1. Ni9AlSn2 (I4/mmm), I4/mmm order with 67% unlike pairs: DFT (r2SCAN) density 9.087 g/cm³, mean distance to the nearest neighbour 2.544 Å, lattice constant a 5.155 Å, lattice constant c 21.81 Å
2. Sn2InAuNi8 (P3m1), at 16 GPa: DFT (LDA) density of states within about 0.4 eV of the Fermi level 0.745 states/eV per atom
3. CuNaKRbF6 (F-43m): SOGGA formation energy -2.28 eV per atom
4. AlCu2Ni3 (C2/m): DFT (r2SCAN) density of states within about 0.2 eV of the Fermi level 0.438 states/eV per atom
5. NbLaCa2O6 (P2_1/c): DFT (PBEsol) volume 13.7 Å³ per atom
6. Ca2Pd2Sn3Ge (Cm): DFT (LDA) density of states within about 0.2 eV of the Fermi level 0.368 states/eV per atom
7. NiVNb2 (Ama2), +0.8% uniaxial strain along [010]: HSEsol+SOC theoretical band gap 0.00 eV
8. Pd6FeMg (P4/mmm): hybrid DFT (HSE06) net magnetic moment 0.61 μB per atom